formula & symmetry & system & theory & remark & result & experiment \\
\hline
monoclinic Mg1 O4 Zn3 & Cm, no. 8 & - & PW91 & - & mean atomic volume 12.3 Å3/atom & - \\
trigonal Ga1 In1 N1 Sb1 & P3m1, no. 156 & (0001) plane strained biaxially by -3% & PBEsol & - & density of states within about 0.2 eV of the Fermi energy 0.280 states/eV per atom; average in-plane stress (σ$_{xx}$ + σ$_{yy}$)/2 (tensile > 0) -3.371 GPa & - \\
trigonal Hf1 S1 Se1 & P3m1, no. 156 & (0001) plane strained biaxially by +1.5% & PET-OMAD-S+D3(BJ) (machine-learned potential) & without LO-TO splitting & highest optical phonon frequency at Γ 297 cm-1 & - \\
Be2BiBr & P3m1 & - & LDA & - & mean atomic volume 21.9 Å3/atom & - \\
rhombohedral C10 Ge1 Si8 Sn1 & R3m, no. 160 & - & PET-MAD-S 1.6 (machine-learned potential) & - & G$_{VRH}$ 157.4 GPa; Young's modulus (Voigt–Reuss–Hill average) 372.7 GPa; elastic constant C$_{11}$ 424.6 GPa; elastic constant C$_{12}$ 102.0 GPa; elastic constant C$_{13}$ 57.77 GPa; elastic constant C$_{33}$ 486.4 GPa & - \\
SrRuO3 & C2/m & -1% biaxial strain in the (100) plane & PBE & - & density of states within about 0.4 eV of the Fermi energy 0.614 states/eV per atom; strain energy per atom 0.358 meV atom⁻¹; average in-plane stress (σ$_{xx}$ + σ$_{yy}$)/2 (tensile > 0) -0.516 GPa & - \\
rutile GeO$_{2}$ & - & - & HSE06@PBE & - & calculated VBM–CBM gap 3.41 eV & band gap 4.68 eV (rutile) \\
hexagonal C2 Hf1 W3 & P6$_{3}$/mmc, no. 194 & - & LDA & - & density of states within about 0.4 eV of the Fermi energy 0.727 states/eV per atom & - \\
Ag2TaNbO6 & R3 & -2% biaxial strain in the (0001) plane & PET-OMat-S+D3(BJ) (machine-learned potential) & - & strain energy per atom 7.483 meV atom⁻¹; average in-plane stress (σ$_{xx}$ + σ$_{yy}$)/2 (tensile > 0) -5.023 GPa & - \\
rhombohedral Al1 B4 N1 P4 & R3m, no. 160 & - & r²SCAN & - & m$_{h}$* (harmonic average over directions) 0.400 m_e & - \\
Cu4OS & P-43m & +1% uniaxial strain along [111] & PBEsol & without LO-TO splitting & highest optical phonon frequency at Γ 608 cm-1 & - \\
hexagonal Cl1 In1 Li1 P1 & P$\bar{6}$m2, no. 187 & - & PBEsol & - & density of states within about 0.2 eV of the Fermi energy 0.889 states/eV per atom; mean Fermi speed 2.249 10⁵ m/s & - \\
orthorhombic O6 Pb2 Sn1 Ti1 & Pmm2, no. 25 & - & PBEsol & - & formation enthalpy -1.94 eV/atom & - \\
Na2LiSbO4 & P-6m2 & - & SevenNet-0 (machine-learned potential) & - & mean atomic volume 13.5 Å3/atom & - \\
orthorhombic N2 Nb1 Ta1 & Pmma, no. 51 & - & r²SCAN & - & mean atomic volume 10.6 Å3/atom & - \\
monoclinic Al1 Mg1 & P2/m, no. 10 & -0.5% strain applied along the [001] axis & PBEsol & - & a 5.130 angstrom; unit cell dimension b 2.979 angstrom; c-axis lattice parameter 7.648 angstrom; volumetric mass density 2.213 g/cm3; average distance from each atom to its closest neighbor 2.895 angstrom; shortest Mg–neighbor distance in the first coordination shell 2.903 angstrom & - \\
rhombohedral As1 H6 Na3 O7 & R3, no. 146 & - & PBE0 & - & calculated E$_{g}$ (direct) 6.572 eV & - \\
S2 Sn1 Te2 Zr1 & - & two-dimensional (2D) nanosheet, under an in-plane biaxial strain of +1.5% & rev-vdW-DF2 & doubtful & vacuum work function 4.63 eV & - \\
tetragonal Al3 As2 Sb1 & I$\bar{4}$m2, no. 119 & - & PBE+D4 & - & transverse acoustic velocity v$_{T}$ in polycrystalline form 3.052 km s⁻¹; elastic Debye temperature θ$_{D}$ 346.3 K & - \\
monoclinic O8 Ti1 V2 W1 & Pm, no. 6 & - & PBEsol & - & mean atomic volume 10.3 Å3/atom & - \\
orthorhombic As1 Ga1 In1 Sb1 & Pmm2, no. 25 & (001) plane strained biaxially by +0.75% & PBE & - & calculated VBM–CBM gap 0.00 eV & - \\
cubic Br6 Ca1 Cs2 Zn1 & Fm$\bar{3}$m, no. 225 & - & PET-OMat-S+D3(BJ) (machine-learned potential) & without LO-TO splitting & highest optical phonon frequency at Γ 198 cm-1 & - \\
Ga4 S3 Se1 & - & two-dimensional (2D) nanosheet, uniaxially strained in-plane by +1.6%, normal to a shortest lattice vector, remaining dimensions unchanged & LDA & - & strain energy per atom 1.564 meV atom⁻¹; uniaxial membrane stress (negative in compression) 1.303 N/m & - \\
orthorhombic N4 Nb1 Si2 Zr1 & Cmmm, no. 65 & - & LDA (VWN) & - & density of states within about 0.2 eV of the Fermi energy 0.393 states/eV per atom & - \\